First-principles data

Calculations on rock-salt LaTe (Fm3̄m, #225) with WC yield an electronic DOS in a window of about ±0.2 eV centered on the Fermi energy of 0.694 states/eV per atom and a ⟨v_F⟩ of 6.371 10⁵ m/s.